Simulation summary

GeSi₂ in P3m1, (112̄0)-oriented surface, hydrogen-terminated film, 5.9 Å thick | PBE | conduction band minimum below the vacuum level: 3.26 eV
ScAlN2 in P-3m1, Cd substituting for Al (site 1 of 2), 1 in 12 | rev-vdW-DF2 (remark: doubtful: it includes the strain energy of another functional's geometry) | ΔE_sub: 5.81 eV